DFT results

Calculations on Cs2PbO3 (space group Cmcm) with HSEsol yield a magnetic moment of 0.0 μB/atom.

Calculations on FeSi23O47F (space group P1) with r2SCAN yield an enthalpy of formation of -3.0 eV per atom.

Calculations on orthorhombic SrCaBN2Cl (space group Pnma) with r2SCAN yield a ρ of 3.07 g/cm^3, a ΔE vs. competing phases of -6 meV atom⁻¹ and a cohesive energy Ec of 5.23 eV per atom.

Calculations on triclinic Sr5Ta6O20 (space group P-1) with r2SCAN yield a bulk modulus B0 of 117 GPa.

Calculations on orthorhombic Mg2AlB2 (space group Cmmm) with r2SCAN yield a ρ of 2.50 g/cm^3, a ΔE vs. competing phases of 111 meV atom⁻¹, a cohesive energy Ec of 3.88 eV per atom and a density of states at the Fermi level of 0.24 per eV per atom.

With DD-RSH-CAM with spin-orbit coupling, we obtain for cubic Ag3Ge5P6 (space group I-43m) a calculated band-gap energy of 0.8 eV. Measurements on Ag3Ge5P6 (I-43m) find a band gap of 0.76 eV (single crystal, p-type).

With r²SCAN+U, we obtain for orthorhombic perovskite CaTiO3 a ρ of 4.04 g/cm^3 and a ΔE vs. competing phases of -31 meV atom⁻¹. Measurements on CaTiO3 (Pnma) find a density of 4.02 g/cm³ (ceramic, fired body).

Calculations on Sr3GeI2 (space group C2/m) with r2SCAN yield a ρ of 4.19 g/cm^3, a ΔE vs. competing phases of -8 meV atom⁻¹ and a cohesive energy Ec of 3.32 eV per atom.

With r²SCAN+rVV10, we obtain for InAlN2 (space group Pmc21) a bulk modulus B0 of 175 GPa.

Calculations on Be2GaGeSiN5 (space group P21) with r2SCAN yield a cell volume per atom of 9 Å3/atom.

Calculations on triclinic Y7AlGeSi7O28 (space group P1) with PBE0 yield a calculated band-gap energy of 6.4 eV.

Calculations on monoclinic Rb3Cr7O12 (space group C2/m) with r2SCAN yield a ρ of 5.13 g/cm^3, a ΔE vs. competing phases of 21 meV atom⁻¹ and a cohesive energy Ec of 5.00 eV per atom.

With r²SCAN+rVV10, with faces that a learned potential relaxed and DFT didn't, we obtain for tetragonal Ba4CaSiOTe2 (space group I4/mcm) (face: (0 0 1)) a formation energy of a 5 nm nanoparticle from MLIP-relaxed slabs (no DFT relaxation) of -1.509 eV per atom.

Calculations on trigonal InSiAsO6 (space group P312) with r2SCAN yield a ρ of 5.81 g/cm^3, a ΔE vs. competing phases of 21 meV atom⁻¹ and a cohesive energy Ec of 5.05 eV per atom.

Calculations on orthorhombic Ba4La2Fe3GaO12F2 (space group Pmma) with a learned potential, on slabs that it relaxed and DFT didn't yield an area-weighted surface energy of the Wulff shape (MLIP-relaxed slabs, no DFT relaxation) of 0.77 J/m², an area fraction of the dominant facet family in the Wulff shape (MLIP-relaxed slabs, no DFT relaxation) of 56 %, a Wulff shape flatness (MLIP-relaxed slabs, no DFT relaxation) of 2.47, an equilibrium morphology elongation (slabs optimised with an ML potential, not with DFT) of 1.01 and a Wulff shape sphericity (MLIP-relaxed slabs, no DFT relaxation) of 0.78.

Calculations on cubic K3BiSe3 (space group P213) with r²SCAN+rVV10 yield a bulk modulus B0 of 17 GPa.

Calculations on Mg32TeSe25S6 (space group P-6m2) with r2SCAN yield a bulk modulus B0 of 67 GPa.

Calculations on monoclinic RhTi23O48 (space group Cm) with r²SCAN+U yield an enthalpy of formation of -3.2 eV per atom.

Calculations on a V_Pb^0 center in rhombohedral KPb2BiSe2S2 (space group R-3m) with r²SCAN+rVV10 yield a vacancy-induced Δμ_tot of 0.00 Bohr magnetons.

Calculations on a (1 1 1)-oriented surface of orthorhombic ThGe2 (space group Cmcm) with r2SCAN yield a surface energy σ of 0.9 J/m².

Calculations on orthorhombic CsLiZnAl2Te5 (space group P2221) with HSE06+D3 yield an enthalpy of formation of -0.8 eV per atom.

Calculations on AgAuSc2O4 (space group R-3m) with r2SCAN yield an enthalpy of formation of -2.5 eV per atom.

Calculations on trigonal Co3Ni4Ga5 (space group P-3m1) (pair: Co Ni) with a learned potential, in random cells that it relaxed and DFT didn't yield an ordering energy from a machine-learning potential, with cells relaxed by the potential rather than by DFT of 1 meV atom⁻¹.

Calculations on a (0 0 1)-oriented surface of orthorhombic Mo19Si5B16 (space group Pmm2) with RPBE yield a DFT-RPBE adsorption energy E_ads of O of -0.39 eV.

With r²SCAN+U+rVV10, we obtain for cubic Ca2Ni3O8 (space group P4332) a cell volume per atom of 11 Å3/atom.

With r²SCAN+rVV10, we obtain for rhombohedral Bi11Te10Se4Cl6 (space group R-3m) a shear modulus of elasticity of 12 GPa and a Young's modulus E of 32 GPa.

Calculations on orthorhombic Li2MgGeTe4 (space group Pmn21) with r2SCAN yield a magnetic moment of 0.0 μB/atom.

Calculations on rhombohedral Nd6LuMg22 (space group R3m) (non-spin-polarized) with r2SCAN yield a cell volume per atom of 26 Å3/atom.

With r2SCAN, we obtain for monoclinic Ca3Lu2O6 (space group C2/m) a shear modulus of elasticity of 68 GPa and a Young's modulus E of 169 GPa.

With LAK, we obtain for monoclinic Mg19Zn21Al4Si40P84 (space group C2) a calculated band-gap energy of 0.8 eV.

Calculations on a (3 1 1)-oriented surface of cubic Mg3Cu2Al (space group Fd-3m) with r2SCAN yield a surface energy σ of 1.2 J/m².

Calculations on orthorhombic LaDyO3 (space group Pnma) with r2SCAN (remark: 4f moments left out) yield a magnetic moment of 0.0 μB/atom.